First-principles data

crystal  system  functional  remark  BE(Hf 4f7/2) relative to E$_{vac}$ of the surface prior to adsorption (single-line experimental calibration) [eV]
hydroxylated m-HfO$_2$(-111) with terminal and bridging OH coverages of 2.3 and 2.3 nm⁻²  surface Hf atom (bonded to 6 O, and to O of the adsorbate; 1.8 Å below the adsorbate-free surface's top heavy atom) beside intact adsorbed SiMe3(OH), adsorbate coverage of 0.76 per nm²  PBEsol ΔSCF on r2SCAN+rVV10 geometries  its lab check passed, but had no case like this; its calibration, in a metal, may not carry over; less sure for a transition metal in a compound  21.15